Computed values

Calculations on an O atom (bonded to 3 In and 1 Zn; 2.72 Å from the defect) at interstitial H (charge -1; as H on metal; nearest metals Zn at 1.9 Å, In at 2.0 Å, Zn at 2.1 Å, Zn at 2.8 Å and In at 3.3 Å) in amorphous In-Zn-O with In:Zn = 2:1 with LAK on r²SCAN geometries (remark: such values missed their lab check; a learned potential made the glass; usually not the lowest form at this charge) yield a quadrupole coupling C_Q of ¹⁷O of -2.04 MHz.
Calculations on an O atom (bonded to 4 In; 3.02 Å from the defect) at interstitial H (charge -1; as a hydroxyl; nearest metals Zn at 2.5 Å, Zn at 2.6 Å, Zn at 2.6 Å, Ga at 2.7 Å and In at 2.7 Å) in amorphous In-Ga-Zn-O (In:Ga:Zn = 2:1:3) with LAK on r²SCAN geometries (remark: such values missed their lab check; a learned potential made the glass; it may ionize in a larger cell; metals trap two of the electrons, and in HSE06 such forms are almost never as stable as charge +1; the sign means little, as η is near 1) yield a quadrupole coupling C_Q of ¹⁷O of -1.70 MHz.
Calculations on an O atom (bonded to 4 In at 2.14 to 2.32 Å) in In2O3 with an amorphous structure (quenched, defect-free, sample ID 5) with HSE06 on r²SCAN geometries (remark: such values missed their lab check; a learned potential made the glass) yield a quadrupole coupling C_Q of ¹⁷O of -2.65 MHz.
With LAK on r²SCAN geometries, we obtain for an O atom (bonded to 3 Ga; 2.38 Å from the defect) at an O vacancy (charge 0; the missing O was bonded to 4 Ga; nearest metals Ga at 1.2 Å, Ga at 1.7 Å, Ga at 2.2 Å, Ga at 2.5 Å and Ga at 3.5 Å) in Ga2O3 with an amorphous structure (remark: such values missed their lab check; a learned potential made the glass; the sign means little, as η is near 1) a quadrupole coupling C_Q of ¹⁷O of 5.15 MHz.
Calculations on an O atom (neighbours Zn at 1.95 Å (which has 4 O), Ga at 1.96 Å (3 O), Zn at 1.98 Å (4 O), In at 2.21 Å (5 O); 3.21 Å from the defect) at an O vacancy (charge 0; the missing O was bonded to 1 Ga and 2 Zn; nearest metals Zn at 1.3 Å, Ga at 1.6 Å, Ga at 2.8 Å, Zn at 2.9 Å and Zn at 3.4 Å) in amorphous In-Ga-Zn-O (In:Ga:Zn = 1:3:6) with r2SCAN (remark: such values missed their lab check; a learned potential made the glass; the sign means little, as η is near 1) yield a quadrupole coupling C_Q of ¹⁷O of 1.83 MHz and a field-gradient asymmetry η of 0.93.
With r2SCAN, we obtain for an O atom (bonded to 1 In and 3 Ga; 2.52 Å from the defect) at an O vacancy (charge 0; the missing O was bonded to 1 In and 2 Ga; nearest metals In at 1.4 Å, Ga at 1.8 Å, Ga at 2.3 Å, In at 3.5 Å and In at 3.5 Å) in amorphous In-Ga-Zn-O (In:Ga:Zn = 3:1:1) (remark: such values missed their lab check; a learned potential made the glass; it may ionize in a larger cell; the sign means little, as η is near 1) a quadrupole coupling C_Q of ¹⁷O of 2.46 MHz and a field-gradient asymmetry η of 0.99.
With LAK on r²SCAN geometries, we obtain for an O atom (bonded to 3 In and 1 Zn; 2.56 Å from the defect) at interstitial H (charge -1; as H on metal; nearest metals Zn at 1.6 Å, In at 2.1 Å, In at 2.6 Å, In at 3.0 Å and In at 3.4 Å) in amorphous In-Ga-Zn-O (In:Ga:Zn = 2:1:2) (remark: such values missed their lab check; a learned potential made the glass; usually not the lowest form at this charge) a quadrupole coupling C_Q of ¹⁷O of -2.91 MHz.
Calculations on an O atom (bonded to 1 In, 1 Ga and 1 Zn at 1.82 to 2.12 Å) in amorphous In-Ga-Zn-O (In:Ga:Zn = 1:4:1) (quenched, defect-free, sample ID 6) with HSE06 on r²SCAN geometries (remark: such values missed their lab check; a learned potential made the glass; the sign means little, as η is near 1) yield a quadrupole coupling C_Q of ¹⁷O of -4.50 MHz.
With HSE06 on r²SCAN geometries, we obtain for an O atom (bonded to 1 In, 1 Ga and 1 Zn; to 1 In, 1 Ga and 2 Zn without the defect; 3.25 Å from the defect) at an O vacancy with one H 4.2 Å away (charge -1; as H on metal; the missing O was bonded to 2 In and 2 Ga; the metals nearest to the vacant site are In at 1.6 Å, Zn at 1.8 Å, Ga at 1.9 Å, Ga at 3.1 Å and Ga at 3.6 Å) in amorphous In-Ga-Zn-O (In:Ga:Zn = 2:3:1) (remark: such values missed their lab check; a learned potential made the glass; it may ionize in a larger cell; metals trap two of the electrons, and in HSE06 such forms are almost never as stable as charge +1) a quadrupole coupling C_Q of ¹⁷O of 5.86 MHz.
With LAK on r²SCAN geometries, we obtain for an O atom (bonded to 1 In and 2 Ga; 2.80 Å from the defect) at an O vacancy holding one H (charge +1; as H on metal; the missing O was bonded to 1 In and 2 Ga; nearest metals Ga at 1.7 Å, In at 2.1 Å, Ga at 2.3 Å, Ga at 3.2 Å and Ga at 3.4 Å) in amorphous In-Ga oxide (In:Ga = 1:5) (remark: such values missed their lab check; a learned potential made the glass) a quadrupole coupling C_Q of ¹⁷O of 4.93 MHz.
With LAK on r²SCAN geometries, we obtain for an O atom (bonded to 2 In, 1 Ga and 1 Zn; 3.57 Å from the defect) at interstitial H (charge -1; as H on metal; nearest metals Ga at 1.7 Å, Zn at 2.2 Å, In at 2.2 Å, Zn at 2.8 Å and In at 3.1 Å) in amorphous In-Ga-Zn oxide (In:Ga:Zn = 1:1:2) (remark: such values missed their lab check; a learned potential made the glass; usually not the lowest form at this charge) a quadrupole coupling C_Q of ¹⁷O of 3.32 MHz.
Calculations on an O atom (bonded to 4 Zn; 3.87 Å from the defect) at interstitial H (charge +1; as a hydroxyl; nearest metals Zn at 2.3 Å, Zn at 2.4 Å, In at 2.6 Å, In at 2.8 Å and In at 2.9 Å) in amorphous In-Zn-O with In:Zn = 1:3 with LAK on r²SCAN geometries (remark: such values missed their lab check; a learned potential made the glass) yield a quadrupole coupling C_Q of ¹⁷O of 3.33 MHz.
Calculations on an O atom (bonded to 2 In and 2 Zn; 3.80 Å from the defect) at an O vacancy (charge 0; the missing O was bonded to 1 In, 1 Ga and 1 Zn; nearest metals In at 1.8 Å, Ga at 2.5 Å, Zn at 2.6 Å, Zn at 2.7 Å and In at 3.3 Å) in amorphous In-Ga-Zn-O (In:Ga:Zn = 3:2:1) with r2SCAN (remark: such values missed their lab check; a learned potential made the glass; it may ionize in a larger cell) yield a quadrupole coupling C_Q of ¹⁷O of -3.02 MHz and a field-gradient asymmetry η of 0.30.
With LAK on r²SCAN geometries, we obtain for an O atom (bonded to 2 Ga and 2 Zn; 3.90 Å from the defect) at an O vacancy holding two H (charge +2; as one H on metal and a hydroxyl; the missing O was bonded to 2 Ga and 1 Zn; nearest metals Ga at 1.9 Å, Ga at 1.9 Å, Ga at 2.9 Å, Zn at 3.0 Å and Zn at 3.3 Å) in amorphous Ga-Zn oxide (Ga:Zn = 1:2) (remark: such values missed their lab check; a learned potential made the glass) a quadrupole coupling C_Q of ¹⁷O of 3.38 MHz.
With LAK on r²SCAN geometries, we obtain for an O atom (bonded to 3 In and 1 Zn; 3.54 Å from the defect) at interstitial H (charge -1; as H on metal; nearest metals In at 1.8 Å, In at 2.1 Å, Zn at 3.0 Å, In at 3.1 Å and In at 3.4 Å) in amorphous In-Ga-Zn-O (In:Ga:Zn = 4:1:1) (remark: such values missed their lab check; a learned potential made the glass; usually not the lowest form at this charge) a quadrupole coupling C_Q of ¹⁷O of -1.23 MHz.
Calculations on an O atom (neighbours Ga at 1.83 Å (which has 4 O), Ga at 1.85 Å (4 O), In at 2.09 Å (6 O); 3.5 Å from the defect) at an O vacancy (charge +2; the missing O was bonded to 1 In and 2 Ga; nearest metals In at 2.4 Å, Ga at 2.5 Å, Ga at 2.6 Å, Ga at 2.8 Å and Ga at 3.2 Å) in amorphous In-Ga-O with In:Ga = 1:2 with r2SCAN (remark: such values missed their lab check; a learned potential made the glass; includes a lasting rearrangement of the glass) yield a quadrupole coupling C_Q of ¹⁷O of 5.23 MHz and a field-gradient asymmetry η of 0.26.
With HSE06 on r²SCAN geometries, we obtain for an O atom (bonded to 2 Ga and 1 Zn at 1.84 to 2.04 Å) in amorphous Ga-Zn-O with Ga:Zn = 1:1 (quenched, defect-free, sample ID 3) (remark: such values missed their lab check; a learned potential made the glass) a quadrupole coupling C_Q of ¹⁷O of 5.67 MHz.
Calculations on an O atom (bonded to 3 In and 1 Ga at 1.94 to 2.25 Å) in amorphous In-Ga-O with In:Ga = 1:1 (quenched, defect-free, sample ID 8) with r2SCAN (remark: such values missed their lab check; a learned potential made the glass; the sign means little, as η is near 1) yield a quadrupole coupling C_Q of ¹⁷O of -2.15 MHz and a field-gradient asymmetry η of 0.91.
With r2SCAN, we obtain for an O atom (bonded to 2 Ga and 1 Zn at 1.81 to 1.97 Å) in amorphous Ga-Zn-O with Ga:Zn = 5:1 (quenched, defect-free, sample ID 8) (remark: such values missed their lab check; a learned potential made the glass) a quadrupole coupling C_Q of ¹⁷O of 5.62 MHz and a field-gradient asymmetry η of 0.47.
With HSE06 on r²SCAN geometries, we obtain for an O atom (bonded to 1 Ga and 2 Zn; 3.50 Å from the defect) at an O vacancy holding one H (charge -1; as H on metal; the missing O was bonded to 1 In, 1 Ga and 1 Zn; nearest metals Ga at 1.8 Å, Zn at 2.1 Å, In at 2.6 Å, Zn at 3.0 Å and Ga at 3.2 Å) in amorphous In-Ga-Zn-O (In:Ga:Zn = 1:2:1) (remark: such values missed their lab check; a learned potential made the glass; it may ionize in a larger cell; metals trap two of the electrons, and in HSE06 such forms are almost never as stable as charge +1) a quadrupole coupling C_Q of ¹⁷O of 5.33 MHz.
Calculations on an O atom (bonded to 4 Zn; 3.21 Å from the defect) at an O vacancy (charge 0; the missing O was bonded to 5 Zn; nearest metals Zn at 1.9 Å, Zn at 2.0 Å, Zn at 2.1 Å, Zn at 2.4 Å and Zn at 2.6 Å) in amorphous Ga-Zn-O with Ga:Zn = 1:5 with HSE06 on r²SCAN geometries (remark: such values missed their lab check; a learned potential made the glass) yield a quadrupole coupling C_Q of ¹⁷O of 3.13 MHz.
Calculations on an O atom (bonded to 2 In and 2 Zn; 2.81 Å from the defect) at an O vacancy with one H 3.4 Å away (charge -1; as H on metal; the missing O was bonded to 3 In and 1 Ga; the metals nearest to the vacant site are Ga at 1.5 Å, Zn at 1.9 Å, Ga at 2.2 Å, Zn at 3.2 Å and Ga at 3.3 Å) in InGaZnO4 with an amorphous structure with r2SCAN (remark: such values missed their lab check; a learned potential made the glass; metals trap two of the electrons, and in HSE06 such forms are almost never as stable as charge +1) yield a quadrupole coupling C_Q of ¹⁷O of 3.92 MHz and a field-gradient asymmetry η of 0.45.
With HSE06 on r²SCAN geometries, we obtain for an O atom (bonded to 3 In and 1 Zn at 2.00 to 2.27 Å) in amorphous In-Zn-O with In:Zn = 5:1 (quenched, defect-free, sample ID 4) (remark: such values missed their lab check; a learned potential made the glass) a quadrupole coupling C_Q of ¹⁷O of 3.53 MHz.
With r2SCAN, we obtain for an O atom (bonded to 1 In and 2 Ga; 3.55 Å from the defect) at an O vacancy (charge +2; the missing O was bonded to 3 Ga; nearest metals Ga at 1.9 Å, Ga at 2.1 Å, Ga at 2.4 Å, Ga at 3.3 Å and Ga at 3.3 Å) in amorphous In-Ga-Zn-O (In:Ga:Zn = 1:3:2) (remark: such values missed their lab check; a learned potential made the glass; includes a lasting rearrangement of the glass) a quadrupole coupling C_Q of ¹⁷O of 5.03 MHz and a field-gradient asymmetry η of 0.62.